Calculated properties

Calculations on monoclinic Rh$_{10}$SnPb in C2/m (under uniaxial strain of -2% in the [100] direction) with PET-OMat-S (machine-learned potential) yield a cell volume per atom of 15 Å3/atom.